{"compound": "thiourea (thiocarbamide)", "space_group": "Pnma", "method": "DD-RSH-CAM", "calculated direct gap Eg,dir [eV]": 6.357}
{"compound": "pyrite-type GeN2", "space_group": "Pa-3", "system": "+0.5% biaxial strain in the (001) plane", "method": "DFT-PBEsol", "calculated direct gap Eg,dir [eV]": 2.784}
{"compound": "C10H14N4O3", "space_group": "P-1", "system": "at 2 GPa", "method": "HSE12s", "calculated direct gap Eg,dir [eV]": 3.454}
{"compound": "GeSi5", "space_group": "P2/c", "method": "TPSSh", "calculated direct gap Eg,dir [eV]": 1.049}